Computed values

compound & space group & functional & result \\
\hline
Mn$_2$Mg$_3$Tl$_4$S$_7$ & P3m1, trigonal & r²SCAN & atomic volume 24.1 A^3/atom \\
ZrPdBaSe$_3$ & Cmcm, orthorhombic & optB86b-vdW & ΔH$_f$ -1.42 eV atom⁻¹ \\